Calculated properties

PBE+D3(BJ) gives Cd6S3Se2Te in P4/mmm a volume of 23 Å³ per atom.